Relaxed structures from a DFT study of the reaction O-AlMeCl* + O3 → O-AlCl(OOOMe)* (oxidant's insertion; following O-H* + AlMe2Cl → O-AlMeCl* + CH4; the grafted Al is bonded to one O and two OH of the surface) on hydroxylated α-Al2O3(0001), with 15.3 bridging OH per nm²

They can include metastable forms and reference structures, such as a clean host or a free molecule. Learned potentials proposed many of the starting structures, and made any amorphous part.

A slab (Al50CClH23O87), relaxed in r2SCAN+rVV10 with the first 35 atoms held:
162
Lattice="12.5758 0 0 -6.2879 10.891 0 0 0 25" pbc="T T F"
Al 0.001 0 6
Al 8.085 1.556 6
Al 3.594 3.112 6
Al -0.897 4.668 6
Al 7.187 6.224 6
Al 2.696 7.78 6
Al -1.796 9.335 6
O 11.002 0.59 6.137
O 1.299 1.069 6.137
O 3.871 1.453 6.137
O 6.511 2.146 6.137
O 9.383 2.625 6.137
O -0.621 3.009 6.137
O 2.019 3.702 6.137
O 4.892 4.181 6.137
O 7.464 4.565 6.137
O -2.472 5.258 6.137
O 0.401 5.737 6.137
O 2.972 6.121 6.137
O 5.612 6.814 6.137
O -4.091 7.293 6.137
O -1.519 7.677 6.137
O 1.121 8.369 6.137
O 3.994 8.848 6.137
O 6.565 9.233 6.137
O -3.37 9.925 6.137
O -0.498 10.404 6.137
O 2.074 10.788 6.137
Al 5.39 1.038 7.002
Al 0.899 2.594 7.002
Al 8.984 4.149 7.002
Al 4.492 5.705 7.002
Al 0.001 7.261 7.002
Al -4.49 8.817 7.002
Al 3.594 10.373 7.002
Al 2.696 0.521 7.28
Al 10.78 2.077 7.283
Al 6.288 3.63 7.28
Al 1.795 5.185 7.282
Al -2.692 6.742 7.281
Al 5.39 8.301 7.279
Al 0.897 9.854 7.28
O 4.276 0.062 8.278
O 6.79 0.556 8.273
O 9.598 0.933 8.28
O -0.218 1.623 8.281
O 2.296 2.115 8.274
O 5.105 2.488 8.274
O 7.866 3.181 8.287
O 10.38 3.672 8.28
O 0.613 4.044 8.278
O 3.377 4.736 8.279
O 5.891 5.233 8.28
O 8.695 5.6 8.283
O -1.116 6.288 8.281
O 1.399 6.78 8.275
O 4.209 7.16 8.281
O 6.966 7.846 8.284
O -3.093 8.337 8.278
O -0.284 8.71 8.275
O 2.486 9.401 8.283
O 4.993 9.894 8.284
O -4.774 10.268 8.277
Al 8.086 1.549 9.15
Al 7.187 6.226 9.142
Al 2.692 7.775 9.139
Al 0.005 0.007 9.151
Al 3.59 3.108 9.153
Al -0.896 4.666 9.16
Al -1.791 9.33 9.152
Al 5.378 1.03 9.606
Al 0.896 2.601 9.618
Al 8.979 4.151 9.616
Al 4.478 5.705 9.609
Al -0.002 7.254 9.615
Al -4.484 8.825 9.606
Al 3.594 10.375 9.617
O 6.697 2.021 10.447
O 4.714 4.078 10.444
O 1.308 8.271 10.444
O 8.364 0.12 10.467
O 11.184 0.479 10.475
O 1.112 0.967 10.466
O 3.866 1.677 10.455
O 9.192 2.522 10.469
O -0.626 3.233 10.468
O 2.205 3.593 10.462
O 7.437 4.799 10.482
O -2.296 5.147 10.472
O 0.213 5.626 10.466
O 2.976 6.353 10.468
O 5.775 6.707 10.495
O 8.295 7.187 10.46
O -1.52 7.899 10.463
O 3.821 8.737 10.491
O 6.573 9.466 10.455
O -3.184 9.814 10.466
O -0.682 10.296 10.462
Al 6.27 3.593 11.33
Al 2.701 0.521 11.398
Al 10.778 2.083 11.401
Al 1.805 5.17 11.436
Al -2.688 6.74 11.394
Al 5.423 8.326 11.358
Al 0.901 9.856 11.39
Al -0.02 0.039 11.726
Al 8.06 1.588 11.728
Al 3.562 3.139 11.73
Al -0.91 4.689 11.737
Al 7.175 6.268 11.709
Al 2.649 7.786 11.689
Al -1.815 9.357 11.723
O 5.127 2.684 12.533
O 6.938 0.45 12.599
O 9.594 1.111 12.577
O -0.432 1.546 12.632
O 2.443 1.992 12.599
O 7.632 3.144 12.587
O -2.058 3.566 12.608
H 8.399 3.742 12.616
O 0.611 4.221 12.598
O 3.197 4.655 12.59
O 8.684 5.769 12.573
O -1.329 6.216 12.628
O 1.527 6.681 12.561
H -0.567 6.822 12.643
O 6.77 7.786 12.605
O -2.951 8.226 12.598
H 7.52 8.405 12.643
O -0.272 8.885 12.564
O 2.289 9.303 12.618
O 5.146 9.763 12.613
H 3.016 9.948 12.64
O -4.775 10.433 12.571
O -2.219 10.874 12.622
H 4.813 0.607 12.658
H 0.31 2.175 12.679
O 5.981 5.217 12.707
O 4.218 7.307 12.705
H 6.46 4.778 13.434
H -2.593 7.96 13.448
H 5.58 9.501 13.43
H 7.273 0.208 13.465
H 9.771 1.342 13.489
H 2.779 1.778 13.473
H 5.289 2.885 13.466
H -1.694 3.309 13.459
H 0.809 4.493 13.502
H 8.84 6 13.489
H 1.816 6.518 13.472
H 4.152 7.923 13.451
H -0.103 9.123 13.475
H -4.598 10.693 13.475
Al 4.274 5.558 13.587
O 3.226 6.513 14.766
Cl 5.181 4.276 15.231
H -0.527 6.393 15.245
O 1.242 5.457 15.282
H 0.877 7.497 15.309
O 2.598 5.693 15.749
C 0.453 6.566 15.696
H 0.381 6.603 16.784

A slab (Al50CClH23O87), relaxed in r2SCAN+rVV10 with the first 35 atoms held:
162
Lattice="12.5758 0 0 -6.2879 10.891 0 0 0 25" pbc="T T F"
Al 0.001 0 6
Al 8.085 1.556 6
Al 3.594 3.112 6
Al -0.897 4.668 6
Al 7.187 6.224 6
Al 2.696 7.78 6
Al -1.796 9.335 6
O 11.002 0.59 6.137
O 1.299 1.069 6.137
O 3.871 1.453 6.137
O 6.511 2.146 6.137
O 9.383 2.625 6.137
O -0.621 3.009 6.137
O 2.019 3.702 6.137
O 4.892 4.181 6.137
O 7.464 4.565 6.137
O -2.472 5.258 6.137
O 0.401 5.737 6.137
O 2.972 6.121 6.137
O 5.612 6.814 6.137
O -4.091 7.293 6.137
O -1.519 7.677 6.137
O 1.121 8.369 6.137
O 3.994 8.848 6.137
O 6.565 9.233 6.137
O -3.37 9.925 6.137
O -0.498 10.404 6.137
O 2.074 10.788 6.137
Al 5.39 1.038 7.002
Al 0.899 2.594 7.002
Al 8.984 4.149 7.002
Al 4.492 5.705 7.002
Al 0.001 7.261 7.002
Al -4.49 8.817 7.002
Al 3.594 10.373 7.002
Al 2.696 0.52 7.28
Al 10.781 2.077 7.283
Al 6.288 3.63 7.28
Al 1.795 5.185 7.282
Al -2.692 6.742 7.281
Al 5.39 8.301 7.28
Al 0.897 9.854 7.28
O 4.276 0.062 8.278
O 6.791 0.556 8.273
O 9.599 0.933 8.28
O -0.218 1.623 8.281
O 2.296 2.115 8.275
O 5.105 2.488 8.274
O 7.866 3.181 8.286
O 10.38 3.672 8.28
O 0.613 4.043 8.278
O 3.377 4.736 8.28
O 5.89 5.233 8.28
O 8.695 5.6 8.282
O -1.115 6.288 8.279
O 1.4 6.779 8.274
O 4.209 7.159 8.282
O 6.966 7.846 8.284
O -3.094 8.337 8.278
O -0.283 8.71 8.274
O 2.486 9.401 8.282
O 4.993 9.894 8.284
O -4.774 10.269 8.276
Al 7.186 6.226 9.143
Al 2.691 7.776 9.139
Al 0.005 0.007 9.151
Al 8.087 1.55 9.151
Al 3.591 3.108 9.152
Al -0.895 4.668 9.159
Al -1.79 9.33 9.153
Al 5.38 1.028 9.606
Al 0.897 2.602 9.618
Al 8.98 4.151 9.615
Al 4.478 5.705 9.609
Al -0.002 7.254 9.616
Al -4.483 8.824 9.606
Al 3.594 10.375 9.617
O 6.697 2.022 10.447
O 4.714 4.076 10.443
O 1.309 8.272 10.44
O 8.365 0.122 10.467
O 11.185 0.48 10.477
O 1.112 0.967 10.466
O 3.868 1.677 10.454
O 9.192 2.523 10.469
O -0.624 3.233 10.471
O 2.204 3.592 10.468
O 7.437 4.799 10.48
O -2.295 5.147 10.468
O 0.216 5.627 10.464
O 2.976 6.352 10.471
O 5.775 6.707 10.495
O 8.295 7.187 10.459
O -1.522 7.9 10.459
O 3.821 8.736 10.491
O 6.573 9.467 10.454
O -3.184 9.813 10.465
O -0.682 10.296 10.462
Al 6.271 3.594 11.33
Al 2.701 0.518 11.391
Al 10.778 2.083 11.402
Al 1.805 5.172 11.442
Al -2.687 6.741 11.393
Al 5.423 8.328 11.357
Al 0.901 9.858 11.391
Al -0.019 0.039 11.727
Al 8.061 1.588 11.729
Al 3.563 3.136 11.729
Al -0.911 4.691 11.733
Al 7.177 6.269 11.709
Al 2.643 7.786 11.688
Al -1.814 9.354 11.727
O 5.128 2.685 12.537
O 6.936 0.453 12.597
O 9.595 1.112 12.578
O -0.43 1.547 12.637
O 2.449 1.985 12.603
O 7.632 3.146 12.586
O 10.514 3.567 12.6
H 8.399 3.744 12.614
O 0.607 4.231 12.609
O 3.202 4.649 12.591
O 8.683 5.768 12.571
O -1.333 6.214 12.621
O 1.525 6.682 12.568
O 6.767 7.785 12.605
O -2.95 8.224 12.6
H 7.519 8.403 12.644
O -0.268 8.885 12.556
O 2.289 9.305 12.613
O 5.147 9.762 12.613
H 3.016 9.951 12.636
O -4.773 10.431 12.568
O -2.218 10.875 12.621
H 4.822 0.598 12.653
H 0.312 2.176 12.683
O 5.979 5.216 12.701
H -0.57 6.816 12.654
O 4.212 7.306 12.712
H 2.821 1.726 13.449
H 6.462 4.786 13.431
H -2.592 7.952 13.448
H 5.579 9.497 13.43
H 7.257 0.201 13.466
H 9.775 1.339 13.49
H 5.302 2.883 13.467
H -1.712 3.323 13.46
H 0.783 4.585 13.49
H 8.852 5.99 13.487
H 1.815 6.565 13.491
H 4.137 7.922 13.457
H -0.074 9.049 13.478
H -4.593 10.68 13.474
Al 4.272 5.567 13.582
O 3.156 6.501 14.726
H 2.578 3.359 15.123
Cl 5.198 4.342 15.253
H 0.822 3.167 15.414
O 1.43 5.073 15.374
C 1.722 3.723 15.694
O 2.598 5.866 15.843
H 1.905 3.607 16.764

A slab (Al50CClH23O87), relaxed in r2SCAN+rVV10 with the first 35 atoms held:
162
Lattice="12.5758 0 0 -6.2879 10.891 0 0 0 25" pbc="T T F"
Al 0.001 0 6
Al 8.085 1.556 6
Al 3.594 3.112 6
Al -0.897 4.668 6
Al 7.187 6.224 6
Al 2.696 7.78 6
Al -1.796 9.335 6
O 11.002 0.59 6.137
O 1.299 1.069 6.137
O 3.871 1.453 6.137
O 6.511 2.146 6.137
O 9.383 2.625 6.137
O -0.621 3.009 6.137
O 2.019 3.702 6.137
O 4.892 4.181 6.137
O 7.464 4.565 6.137
O -2.472 5.258 6.137
O 0.401 5.737 6.137
O 2.972 6.121 6.137
O 5.612 6.814 6.137
O -4.091 7.293 6.137
O -1.519 7.677 6.137
O 1.121 8.369 6.137
O 3.994 8.848 6.137
O 6.565 9.233 6.137
O -3.37 9.925 6.137
O -0.498 10.404 6.137
O 2.074 10.788 6.137
Al 5.39 1.038 7.002
Al 0.899 2.594 7.002
Al 8.984 4.149 7.002
Al 4.492 5.705 7.002
Al 0.001 7.261 7.002
Al -4.49 8.817 7.002
Al 3.594 10.373 7.002
Al 2.695 0.52 7.281
Al 10.781 2.076 7.283
Al 6.288 3.63 7.28
Al 1.796 5.185 7.281
Al -2.692 6.742 7.282
Al 5.39 8.301 7.28
Al 0.897 9.854 7.279
O 4.276 0.062 8.277
O 6.79 0.555 8.27
O 9.6 0.934 8.277
O -0.217 1.624 8.281
O 2.296 2.117 8.277
O 5.106 2.489 8.274
O 7.867 3.182 8.286
O 10.381 3.673 8.28
O 0.615 4.044 8.28
O 3.377 4.735 8.28
O 5.891 5.233 8.281
O 8.695 5.599 8.286
O -1.115 6.287 8.282
O 1.399 6.779 8.272
O 4.209 7.157 8.282
O 6.965 7.846 8.286
O -3.095 8.337 8.279
O -0.285 8.709 8.273
O 2.486 9.402 8.277
O 4.994 9.895 8.282
O -4.774 10.269 8.278
Al 8.087 1.547 9.146
Al 7.185 6.226 9.148
Al 2.689 7.778 9.134
Al 0.005 0.008 9.153
Al 3.592 3.108 9.156
Al -0.893 4.666 9.159
Al -1.791 9.329 9.153
Al 5.376 1.027 9.604
Al 0.901 2.603 9.621
Al 8.982 4.151 9.614
Al 4.476 5.709 9.608
Al -0.001 7.253 9.615
Al -4.485 8.826 9.61
Al 3.596 10.374 9.614
O 3.863 1.679 10.448
O 6.703 2.015 10.436
O 4.715 4.087 10.447
O 1.309 8.273 10.432
O 8.367 0.122 10.46
O 11.187 0.479 10.473
O 1.113 0.969 10.47
O 9.195 2.523 10.468
O -0.623 3.234 10.469
O 2.209 3.599 10.474
O 7.437 4.798 10.488
O -2.294 5.148 10.471
O 0.217 5.626 10.472
O 2.965 6.351 10.465
O 5.776 6.698 10.505
O 8.295 7.186 10.462
O -1.52 7.899 10.462
O 3.822 8.735 10.476
O 6.57 9.464 10.459
O -3.184 9.815 10.468
O -0.681 10.296 10.46
Al 6.276 3.577 11.311
Al 2.704 0.527 11.399
Al 10.781 2.08 11.397
Al 1.815 5.18 11.447
Al -2.686 6.744 11.392
Al 5.412 8.32 11.37
Al 0.905 9.857 11.384
Al 12.556 0.029 11.729
Al 8.065 1.583 11.725
Al 3.565 3.154 11.739
Al -0.913 4.692 11.731
Al 7.182 6.27 11.72
Al 2.654 7.789 11.676
Al -1.812 9.36 11.727
O 5.138 2.679 12.496
O 6.939 0.451 12.593
O 9.598 1.113 12.573
O -0.43 1.542 12.634
O 2.455 2 12.612
O 7.637 3.145 12.58
O -2.055 3.566 12.603
H 8.409 3.737 12.599
O 0.616 4.214 12.588
O 3.206 4.682 12.616
O 8.694 5.771 12.574
O -1.324 6.216 12.626
O 1.524 6.693 12.559
H -0.574 6.836 12.624
O 6.765 7.787 12.607
O -2.945 8.227 12.6
O -0.266 8.883 12.559
O 2.289 9.307 12.593
O 5.133 9.762 12.604
H 3.024 9.942 12.631
O -4.772 10.437 12.573
O -2.214 10.88 12.62
H 4.821 0.609 12.653
H 0.322 2.158 12.67
O 4.198 7.29 12.669
H 7.506 8.415 12.65
O 6.019 5.22 12.771
H 5.273 2.856 13.445
H 6.514 4.715 13.44
H -2.586 7.96 13.449
H 5.509 9.497 13.448
H 7.262 0.202 13.462
H 9.774 1.323 13.489
H 2.821 1.775 13.472
H -1.704 3.301 13.456
H 0.819 4.429 13.499
H 8.856 6.006 13.488
H 1.614 6.71 13.521
H 4.082 7.863 13.456
H -0.06 9.08 13.473
H -4.599 10.693 13.479
Al 4.352 5.561 13.581
O 3.985 6.438 15.149
O 3.452 7.754 15.113
Cl 4.969 3.95 15.169
O 1.984 7.635 15.16
H 0.577 7.052 16.453
C 1.658 7.201 16.473
H 2.162 6.26 16.698
H 1.919 7.967 17.205
